First-principles data

With r²SCAN, we obtain for Co$_3$NiSi$_2$ (Pm, monoclinic) a calculated band gap of 0.0 eV.
Calculations on zinc blende MgSe with HSE06@PBE yield a calculated band gap of 3.6 eV. Experiment gives it a band gap of 4.0 eV (zincblende).